Calculated properties

According to r2SCAN, Si substituting for Sb in CsNaSb [I4/mmm] (1 in 10) has a cell length a of 5.518 angstrom, a unit cell dimension c of 16.50 angstrom, a mean distance between the dopant and its 5 nearest neighbours of 2.955 angstrom and a ΔV$_{atom}$/V$_{atom}$ of -0.796 %.
According to r2SCAN, As substituting for O (site 3 of 3) in In2Si2O7 [C2/m] (1 in 28) has a cell length a of 6.721 angstrom, a lattice parameter b of 8.794 angstrom, a unit cell dimension c of 4.739 angstrom, an average nearest-neighbor distance at the doped site of 2.214 angstrom and a ΔV$_{atom}$/V$_{atom}$ of 3.523 %.
At the r2SCAN level, a substitutional W impurity at the Zr site in tetragonal Pt$_3$RhSi$_4$Zr$_2$ [P-4m2, no. 115] (on 1 of 8 sublattice sites) shows a cell length a of 3.852 angstrom, a unit cell dimension c of 10.64 angstrom, a mean distance between the dopant and its 12 nearest neighbours of 2.930 angstrom and a ΔV$_{atom}$/V$_{atom}$ of -0.657 %.
At the r2SCAN level, a substitutional Pt impurity at the Cu site (site 2 of 2) in triclinic Cu$_2$MgZn$_{10}$ [P-1, no. 2] (on 1 of 4 sublattice sites) (remark: doubtful: the k-mesh, or the interpolation on it, may be too coarse) shows a cell length a of 5.094 angstrom, a lattice parameter b of 6.436 angstrom and a unit cell dimension c of 6.703 angstrom.
At the HSE06 level, a substitutional Br impurity at the I site in rhombohedral CaCsI$_3$ [R-3c, no. 167] (on 1 of 18 sublattice sites) (remark: doubtful: the cells may differ in a second way, such as a distortion that only some of them made, so their differences needn't come from the stated change) shows a cell length a of 8.736 angstrom, a unit cell dimension c of 21.18 angstrom and a ΔV$_{atom}$/V$_{atom}$ of -1.411 %.
At the r2SCAN level, Ba3AlSn2O9 [P-3m1] shows a cell length a of 5.741 angstrom and a unit cell dimension c of 7.041 angstrom.
At the r2SCAN level, a nanosheet of CaITeTl shows a cell length a of 4.528 angstrom and a thickness between the outermost atoms of 5.461 angstrom.
According to HSE06, H substituting for O (3-fold site) in YSeO3F [P21/c] (1 in 12) has a cell length a of 6.608 angstrom, a lattice parameter b of 7.013 angstrom, a unit cell dimension c of 7.213 angstrom, an average nearest-neighbor distance at the doped site of 2.223 angstrom and a ΔV$_{atom}$/V$_{atom}$ of 0.973 %.
At the r2SCAN level, wurtzite CdSe [P6$_3$mc, no. 186] shows a cell length a of 4.343 angstrom, a unit cell dimension c of 7.083 angstrom, a density of 5.493 g/cc, an average distance from each atom to its closest neighbor of 2.657 angstrom and a mean separation ⟨d⟩ between cadmium and its 4 closest neighbors of 2.659 angstrom. Experimentally, CdSe (P63mc) has a = 6.05 Å and a density of 5684 kg/m³ (hexagonal 6mm).
At the r2SCAN level, tetragonal CoIrSi$_4$ [P4/mmm, no. 123] shows a cell length a of 3.802 angstrom and a unit cell dimension c of 5.725 angstrom.
According to r2SCAN, a substitutional Te impurity at the Sb site in tetragonal AsGa$_4$N$_2$Sb [P-4m2, no. 115] (on 1 of 4 sublattice sites) has a cell length a of 3.648 angstrom, a unit cell dimension c of 10.65 angstrom, a mean distance between the dopant and its 4 nearest neighbours of 2.644 angstrom and a ΔV$_{atom}$/V$_{atom}$ of 0.476 %.
According to r2SCAN, a substitutional Al impurity at the Pt site (4-fold site) in tetragonal Ge$_4$HfLa$_2$Pt$_3$ [P-4m2, no. 115] (16.7% Al doping) has a cell length a of 4.352 angstrom, a unit cell dimension c of 10.81 angstrom, a mean distance between the dopant and its 4 nearest neighbours of 2.717 angstrom and a ΔV$_{atom}$/V$_{atom}$ of 1.118 %.